With r2SCAN meta-GGA, we obtain for GePbC2 (P3m1) an atomic volume of 15 Å^3/atom.